{"compound": "PdAu3 (110) surface", "space_group": "No. 139", "method": "r2SCAN meta-GGA", "WF [eV]": 4.99}
{"compound": "fct CoPt (100) surface", "method": "r2SCAN meta-GGA", "WF [eV]": 4.67}
{"compound": "ThPt2Zn4 (301) surface", "space_group": "No. 136", "method": "r2SCAN meta-GGA", "WF [eV]": 3.70}
{"compound": "Tb3Se2 (01-12) surface", "space_group": "No. 166", "method": "r2SCAN+rVV10", "WF [eV]": 2.92}
{"compound": "CaIrCu (101) surface", "space_group": "No. 74", "method": "r2SCAN meta-GGA", "WF [eV]": 2.69}
{"compound": "SrCuGa", "space_group": "P213", "system": "(201) surface", "method": "r2SCAN+rVV10", "WF [eV]": 3.30}
{"compound": "W4Mo", "space_group": "I4/m", "system": "(310) surface", "method": "r2SCAN meta-GGA", "WF [eV]": 4.81}
{"compound": "BaLa2O2 (001) surface", "space_group": "No. 139", "method": "r2SCAN meta-GGA", "WF [eV]": 2.26}
{"compound": "Sc2Zr", "space_group": "C2/m", "system": "(20-1) surface", "method": "r2SCAN meta-GGA", "WF [eV]": 3.89}
{"compound": "ScHf3O", "space_group": "Pm-3m", "system": "(211) surface", "method": "r2SCAN meta-GGA", "WF [eV]": 3.65}
{"compound": "Sc6Ga2O (311) surface", "space_group": "No. 225", "method": "r2SCAN+rVV10", "WF [eV]": 3.47}
{"compound": "Mn3Ga4 (201) surface", "space_group": "No. 12", "method": "r2SCAN meta-GGA", "WF [eV]": 4.27}
{"compound": "Sr2PdAl2", "space_group": "C2/c", "system": "(111) surface", "method": "r2SCAN meta-GGA", "WF [eV]": 2.81}
{"compound": "Ca2SiN2 (110) surface", "space_group": "No. 135", "method": "r2SCAN meta-GGA", "WF [eV]": 3.10}
{"compound": "CaScPd2 (110) surface", "space_group": "No. 123", "method": "r2SCAN meta-GGA", "WF [eV]": 3.17}
{"compound": "Sc2Al", "space_group": "P63/mmc", "system": "(11-20) surface", "method": "r2SCAN meta-GGA", "WF [eV]": 3.71}